Computed values

| formula | system | method | remark | upper bound on the rate constant as log10(k/s⁻¹), 300 °C, 100 Pa N2 |
|---|---|---|---|---|
| gas-phase reaction BF3 → BF2 + F | - | a collision-limit estimate on ωB97M(2)//PBE0-D3(BJ) with Lindemann falloff | not checked against measurements | -50.4 |
| the gas-phase reaction Si(CH3)3(N(C(CH3)(NCH3))(CH3)) → Si(CH3)3(N(C(CH3)(N))(CH3)) + CH3 | - | a collision-limit estimate on CCSD(T)//PBE0-D3(BJ) with Lindemann falloff | not checked against measurements | -10.0 |
| gas-phase reaction SiH3CH2CHCH2 → SiH3CHCHCH2 + H | - | a collision-limit estimate on r2SCAN-D4//PBE0-D3(BJ) with Lindemann falloff | not checked against measurements | -13.5 |
| gas-phase reaction Rh(acac)(cod) → Rh(cyclo[CH2CH2CHCHCH2CHCHCH])(acac) + H | acac: acetylacetonate, cod: 1,5-cyclooctadiene | a collision-limit estimate on ωB97M(2)//PBE0-D3(BJ) with Lindemann falloff | not checked against measurements | -16.5 |